Computed values

When a N dopant on an O site neighboring an Al dopant on an In site (N(O)–Al(In)) in bixbyite In2O3 (space group Ia-3, No. 206) (charge 0, spin 1/2, on the In site with 6 O at a mean 2.18 Å, about C1 symmetry, nucleus: O with 4 In at 2.16 to 2.24 Å, 2.97 Å from the atom with the most spin) is calculated with HSE, the ¹⁷O HFC principal value Aii (lowest in magnitude) is 0.31 MHz, the ¹⁷O A-tensor eigenvalue of intermediate magnitude is 0.94 MHz, the largest-magnitude principal value of the ¹⁷O hyperfine tensor is -13.1 MHz and the core-polarisation term of the isotropic ¹⁷O HFCC is 3.42 MHz.
When silver impurity atoms dissolved in cubic W (space group Pm-3n, No. 223) is calculated with optB86b-vdW on r²SCAN geometries (remark: the same calculation in r2SCAN missed its lab check on differences between solutes), the equilibrium activation energy for diffusion by the vacancy mechanism, relative to its most stable site is 6.22 eV.
When subsurface F migration toward the (111) surface of Rh (the most weakly bound atom of an adsorbed layer of 5.3 F atoms/nm² (3 per cell), with the others left on the surface, from its most stable site 2.15 to 4.3 Å deep to that on the surface) is calculated with rev-vdW-DF2 + harmonic transition-state theory (remark: not checked against measurements; a host atom moved far off its site; metastable, as a structure with a displaced host atom lies lower; a lower route may have been missed), the log₁₀(k/s⁻¹) at 200 °C is 0.7, the log₁₀(k/s⁻¹) at 300 °C is 2.7 and the log₁₀(k/s⁻¹) at 400 °C is 4.1.
We ran LAK on r²SCAN geometries on heavily Cd-doped InAlP2 (P-4m2) with 3.12% substitution on the Al sublattice (3.4×10²⁰ cm⁻³) (ordered alloy, periodic array of neutral dopants, at the undoped r2SCAN lattice, no spin-orbit coupling) (remark: not checked against measurements) and found that its valence band maximum relative to the Fermi level in the undoped crystal with the same hole density and a uniform neutralising background is 0.141 eV.
When a Pd dopant on a Zn site (Pd(Zn)) in ZnO (charge +1, spin 3/2, about C3v symmetry, nucleus: O with 3 Zn at 2.01 to 2.02 Å and 1 Pd at 2.03 Å, 2.03 Å from the atom with the most spin, mean of 3 alike) is calculated with HSE, the isotropic part of the ¹⁷O hyperfine tensor is -22.6 MHz, the A_dip(¹⁷O) (A∥ = A_iso + 2A_dip) is -11.6 MHz, the nuclear quadrupole coupling constant of ¹⁷O is -3.71 MHz, the ηQ is 0.15, the spin-up minus spin-down electron count in the atom's Voronoi cell is 0.301 electrons and the net s-electron spin within the atom's projector augmented-wave sphere is 0.010 electrons.
We ran ωB97M-V//ωB97X-D3(BJ) on the gas-phase dissociative electron attachment e⁻ + CoCp(NCMe) → Co(NCMe)⁻ (as loosely held pieces) + Cp (NCMe: acetonitrile) (remark: not checked against measurements; a ground state's spin is unsure) and found that its thermochemical threshold at 0 K is 3.00 eV.
When aniline adsorbed on bare Cu(110) (coverage 0.93 per nm², intact) is calculated with r²SCAN+rVV10, the surface preparation energy (distortion to the adsorption geometry) is 0.11 eV, the deformation energy of the adsorbate is 0.12 eV, the interaction energy of adsorbate and substrate frozen in their adsorbed geometries is -1.92 eV and the nonlocal dispersion component of E_ads is -0.64 eV.
We ran rev-vdW-DF2 on a 2-atom Bi cluster on CH3-terminated Si(111), with one CH3 per top-layer Si atom (unreacted with the surface) (remark: the same calculation in r2SCAN+rVV10 missed its lab check) and found that its energy of the non-flat (heaped or upright) geometry referenced to the flat-lying geometry is 0.07 eV.